InAlPSb in P3m1, (11-20) surface, 6.4 Å film by DFT (PBE) => surface energy 0.32 J/m²
HfNbCN in R3m, #160, (11-20) face, d<sub>slab</sub> = 7.9 Å by r2SCAN meta-GGA => work function 3.31 eV
In2TeSe, Br substituting for Te in a sheet, 1 in 9 by r2SCAN meta-GGA (remark: doubtful: it includes the strain energy of another functional's geometry) => substitution energy 0.29 eV
BaCd<sub>2</sub>P<sub>2</sub> in P-3m1, #164, V<sub>P</sub><sup>×</sup>, 30-atom simulation cell, with respect to the elemental phases by MACE-MPA-0 (machine-learned potential) => defect formation energy 1.82 eV